Compound  Symmetry  Functional  Result
Al6PAs2Sb3  Cm  HSE06 hybrid DFT  average bond length from Al to its 4 closest atoms 2.552 angstrom
Zn2AlIn3Si2N8  C2  HSE06 hybrid DFT  average bond length from Al to its 4 closest atoms 1.911 angstrom; average bond length from In to its 4 closest atoms 2.122 angstrom
Ga3AlIn2Sb3As3  P1  GGA-PBEsol  average bond length from Al to its 4 closest atoms 2.570 angstrom
Ca2Ni4Al3Ga  C222  GGA-PBEsol  average bond length from Al to its 4 closest atoms 2.424 angstrom
Zn2AlInN2O2  Pc  r2SCAN meta-GGA  average bond length from Al to its 4 closest atoms 1.881 angstrom; average bond length from In to its 4 closest atoms 2.113 angstrom
Y4Al2O9  P21/c  GGA-PBEsol  average bond length from Al to its 4 closest atoms 1.754 angstrom
Cu2AlGaSe2Te2  C2  HSE06 hybrid DFT  average bond length from Al to its 4 closest atoms 2.527 angstrom; average bond length from Ga to its 4 closest atoms 2.545 angstrom
InGaAlB2Sb5  Cm  r2SCAN meta-GGA  average bond length from Al to its 4 closest atoms 2.660 angstrom; average bond length from B to its 4 closest atoms 2.359 angstrom
Sr2Pd3ZnAl2Ga2  I2_12_12_1  r2SCAN meta-GGA  average bond length from Al to its 4 closest atoms 2.560 angstrom